DFT results

According to GGA-PBEsol, the manganese nickel fluoride MnNiF₄ (#65) (uniaxially strained by -2.4% along [100], zero transverse strain) has a mean nearest-neighbour (NN) spacing of 2.006 Å, a shortest bond length from Ni to its first coordination sphere of 1.997 Å and a distance from Ni to its farthest first-shell neighbor of 2.016 Å.
At the GGA-PBEsol level, the thulium zirconium antimonide TmZrSb (#139) (uniaxially strained by +3.6% along [110], zero transverse strain) shows a mean nearest-neighbour (NN) spacing of 3.056 Å, a shortest bond length from Tm to its first coordination sphere of 3.090 Å and a distance from Tm to its farthest first-shell neighbor of 3.199 Å.
At the GGA-PBE level, the molybdenum titanium vanadium nitride MoTi₄V₂N₇ (#160) (cell parameters taken from ZrTi₄V₂N₇) shows a mean nearest-neighbour (NN) spacing of 2.116 Å and an average Mo-site bond length (6 nearest neighbors) of 2.200 Å.
At the GGA-PBEsol level, a freestanding sheet of zirconium selenide ZrSe₂ shows a mean nearest-neighbour (NN) spacing of 2.676 Å, a vertical distance between the top and bottom atoms of 3.162 Å, an a of 3.740 Å and an average Zr-site bond length (6 nearest neighbors) of 2.676 Å.
According to GGA-PBEsol, the Nb-W-Ga compound NbW₂Ga₆ (#21) (cell parameters taken from NbW₂Al₆) has a mean nearest-neighbour (NN) spacing of 2.641 Å and an average Ga-site bond length (10 nearest neighbors) of 2.759 Å.
At the GGA-PBEsol level, cubic Mn₃Ga (#225) (uniaxially strained by +4.5% along [110], zero transverse strain) shows a mean nearest-neighbour (NN) spacing of 2.468 Å, a shortest bond length from Mn to its first coordination sphere of 2.466 Å and a distance from Mn to its farthest first-shell neighbor of 2.548 Å.
At the GGA-PBEsol level, shandite-type Ni3Sn2S2 (R-3m) (+1% biaxial strain in the (10-10) plane, other dimensions held) shows a mean nearest-neighbour (NN) spacing of 2.322 Å, a shortest bond length from Sn to its first coordination sphere of 2.696 Å and a distance from Sn to its farthest first-shell neighbor of 2.897 Å.
At the GGA-PBEsol level, BAlAsBi (R3m) (on the lattice of BAlAsSb) shows a mean nearest-neighbour (NN) spacing of 2.213 Å and an average Bi-site bond length (3 nearest neighbors) of 2.359 Å.
According to GGA-PBE, diamond-cubic Ge has a mean nearest-neighbour (NN) spacing of 2.494 Å, an a of 5.759 Å and an average Ge-site bond length (4 nearest neighbors) of 2.494 Å. In the lab, it shows a = 5.658 Å (diamond, table headed low temperature).
At the GGA-PBEsol level, In₂AlP₂As (#44) (uniaxially strained by -3% along [010], zero transverse strain) shows a mean nearest-neighbour (NN) spacing of 2.413 Å, a shortest bond length from As to its first coordination sphere of 2.454 Å and a distance from As to its farthest first-shell neighbor of 2.600 Å.
At the r2SCAN meta-GGA level, the titanium nitride TiN (#225) (cell parameters taken from VN) shows a mean nearest-neighbour (NN) spacing of 2.053 Å and an average Ti-site bond length (6 nearest neighbors) of 2.053 Å.
According to GGA-PBEsol, the Pr-Sn-Pd compound Pr₂SnPd₂ (#127) (cell parameters taken from Pr₂SnGe₂) has a mean nearest-neighbour (NN) spacing of 2.853 Å and a mean radius of the first coordination shell around the palladium site of 2.739 Å.
At the GGA-PBE level, rutile GeO₂ (under +6.75% shear between [100] and [001]) shows a mean nearest-neighbour (NN) spacing of 1.866 Å, a shortest bond length from Ge to its first coordination sphere of 1.866 Å and a distance from Ge to its farthest first-shell neighbor of 1.948 Å.
According to GGA-PBE, the zirconium cobalt nickel silicide Zr₄CoNi₃Si₄ (#6) (cell parameters taken from Ti₄CoNi₃Si₄) has a mean nearest-neighbour (NN) spacing of 2.381 Å and an average Zr-site bond length (11 nearest neighbors) of 2.733 Å.
According to GGA-PBE, ordered Ba₀.₅Sr₀.₅TiO₃ (#38) (uniaxially strained by +3% along [010], zero transverse strain) has a mean nearest-neighbour (NN) spacing of 2.086 Å, a shortest bond length from Ba to its first coordination sphere of 2.804 Å and a distance from Ba to its farthest first-shell neighbor of 2.977 Å.
According to GGA-PBE, the titanium vanadium chromium nitride TiVCrN₃ (#156) (cell parameters taken from TiVMoN₃) has a mean nearest-neighbour (NN) spacing of 2.100 Å and an average Cr-site bond length (6 nearest neighbors) of 2.105 Å.